Crystal  System  Functional  Remark  net atomic charge on the attacked B (Bader) [e]  Bader charge q(O) of the leaving atom [e]  Bader charge of the molecule-derived O [e]  AIM charge on the hydrogen atom being transferred [e]
BPSG with an atomic ratio B:P:Si = 3:2:14 (modeled as Si28B6P4O75)  reaction B-O + H2O → B-OH + H-O of one molecule with one B-O bond, at one 1.36 Å bond picked for a low transition state, with the attacked B bonded to 3 O, and the leaving O to 1 B and 1 Si at an angle of 160° to the bond, in the product  r²SCAN+rVV10  the glass is a bond-switching model  2.42  -1.47  -1.49  0.66